Simulation summary

We ran r²SCAN+rVV10 on a neutral Ca vacancy in CaGe3S4 [Pm] (32-atom cell, from the pure elements) (remark: doubtful: it includes the strain energy of another functional's geometry) and found that its formation energy is 5.33 eV.
We ran MACE-MPA-0 (machine-learned potential) on a neutral Cd vacancy (site 1 of 5) in Cd5Zn2Se3Te4 [R3m] (42-atom cell, from the pure elements) and found that its formation energy is 2.22 eV.
When a neutral Si vacancy in Sc3Si2 [P4/mbm] (30-atom cell, Sc-rich) is calculated with PET-MAD-S 1.6 (machine-learned potential), the formation energy is 0.72 eV.
When a neutral W-on-Mo antisite in WMoSiGe3 [Amm2] (36-atom supercell, referenced to the pure elements) is calculated with r²SCAN, the formation energy is 0.63 eV.
We ran GGA-PBEsol on neutral interstitial Ti in Ti8CO4 [P-4m2] (26-atom supercell, referenced to the pure elements) and found that its formation energy is 5.21 eV.
When a neutral Mo-on-W antisite in ordered W0.5Mo1.5N [P-4m2] (24-atom supercell, referenced to the pure elements) is calculated with HSE (remark: doubtful: it includes the strain energy of another functional's geometry), the formation energy is -0.38 eV.
When neutral N at an interstitial site in LaRuPd2Al4 [R-3m] (32-atom supercell, referenced to the pure elements) is calculated with DFT-LDA (remark: doubtful: it includes the strain energy of another functional's geometry), the formation energy is -2.18 eV.
We ran r²SCAN on a neutral Pb-on-Ca antisite (site 1 of 2) in Ca2ZrPbO6 [R3] (40-atom cell, from the pure elements) and found that its formation energy is 4.65 eV.
When the neutral Mg vacancy in Mg3Zr4 [P63/m] (28-atom simulation cell, Zr-rich chemical potentials) is calculated with GGA-PBEsol, the formation energy is 1.84 eV.
When a neutral Mg vacancy (3-fold site) in CaMg2Al2N4 [Cm] (27-atom cell, from the pure elements) is calculated with MACE-MPA-0 (machine-learned potential), the formation energy is 4.00 eV.
We ran GGA-PBEsol on a neutral Se interstitial in Sn4S3Se4Te [R3m] (24-atom cell, from the pure elements) and found that its formation energy is 0.68 eV.
We ran HSE on the neutral Ir vacancy (4-fold site) in Mo2Ir3B5 [Imm2] (50-atom supercell, referenced to the pure elements) (remark: doubtful: it includes the strain energy of another functional's geometry) and found that its formation energy is 4.02 eV.
We ran r²SCAN+rVV10 on neutral interstitial O in Rb2Zn2OS2 [C2/m] (28-atom supercell, referenced to the pure elements) and found that its formation energy is -0.60 eV.
When the neutral O vacancy (3-fold site) in LaCrP2O8 [P-3] (36-atom supercell, referenced to the pure elements) is calculated with r²SCAN, the formation energy is 4.57 eV.
We ran GGA-PBEsol on the neutral O vacancy (site 8 of 8) in Sc3Cd2InO8 [Cm] (28-atom supercell, referenced to the pure elements) and found that its formation energy is 2.66 eV.
We ran MACE-MPA-0 (machine-learned potential) on a neutral Ga-on-In antisite (site 4 of 4) in In4GaAl2As7 [R3m] (42-atom supercell, referenced to the pure elements) and found that its formation energy is -0.23 eV.
When a neutral O vacancy (site 6 of 6) in Ca4SmB3O10 [Cm] (36-atom cell, from the pure elements) is calculated with r²SCAN (remark: doubtful: it includes the strain energy of another functional's geometry), the formation energy is 6.14 eV.
When a neutral S-on-Ti antisite in a sheet of TiS3 (32-atom cell, Ti-rich) is calculated with rev-vdW-DF2 (remark: doubtful: it includes the strain energy of another functional's geometry), the formation energy is 8.04 eV.
When the neutral S vacancy (site 1 of 2) in BaCu2S2 [Pnma] (40-atom supercell, referenced to the pure elements) is calculated with r²SCAN+D4, the formation energy is 3.81 eV.
When a neutral Ti-on-Cu antisite in TiMoCu [P4/nmm] (24-atom cell, from the pure elements) is calculated with GGA-PBEsol, the formation energy is 1.18 eV.
We ran r²SCAN on neutral Li at an interstitial site in In8PAs6Sb [Fmm2] (32-atom supercell, referenced to the pure elements) (remark: doubtful) and found that its formation energy is -0.25 eV.
We ran r²SCAN+D3(BJ) on the neutral Sc vacancy in Sc2InGaN4 [Pmmm] (32-atom supercell, referenced to the pure elements) and found that its formation energy is 10.13 eV.
When the neutral Cl vacancy in Cs2SnCl2I2 [I4/mmm] (35-atom supercell, referenced to the pure elements) is calculated with r²SCAN, the formation energy is 3.27 eV.
When a neutral Mo-on-Se antisite (site 1 of 4) in WTiMo2Se8 [Imm2] (24-atom supercell, referenced to the pure elements) is calculated with HSE (remark: doubtful: it includes the strain energy of another functional's geometry), the formation energy is 3.74 eV.
When a neutral Rh-on-Ni antisite (site 2 of 2) in FeRhNi6 [P-6m2] (24-atom supercell, referenced to the pure elements) is calculated with SevenNet-l3i5 (machine-learned potential), the formation energy is 0.15 eV.
We ran SG4 on the neutral Te vacancy (site 7 of 9) in BiIn2Sb3Te9 [P1] (30-atom supercell, referenced to the pure elements) (remark: doubtful: it includes the strain energy of another functional's geometry) and found that its formation energy is 1.24 eV.
We ran optB88-vdW on a neutral Sc-on-Hf antisite in Sc3HfSn2C2 [P3m1] (32-atom supercell, referenced to the pure elements) (remark: doubtful: it includes the strain energy of another functional's geometry) and found that its formation energy is 0.19 eV.
When the neutral Sn vacancy (12-fold site) in LaRhSn5 [P4/mmm] (28-atom supercell, referenced to the pure elements) is calculated with GGA-PBEsol (remark: doubtful), the formation energy is 0.62 eV.
We ran r²SCAN on the neutral Rh vacancy in Rh2Cd5 [Pbam] (28-atom simulation cell, Rh-rich chemical potentials) and found that its formation energy is 0.95 eV.
We ran r²SCAN on the neutral Se vacancy (next to 2 Bi and 1 In) in Bi2InSe4I [C2/m] (24-atom supercell, referenced to the pure elements) and found that its formation energy is 1.98 eV.
When a neutral Mg-on-Sc antisite in MgScPd4Sn2 [R-3m] (32-atom cell, from the pure elements) is calculated with r²SCAN, the formation energy is 0.88 eV.
We ran r²SCAN on neutral C at an interstitial site in NbIr7 [Fm-3m] (32-atom simulation cell, Ir-rich chemical potentials) (remark: doubtful) and found that its formation energy is 2.07 eV.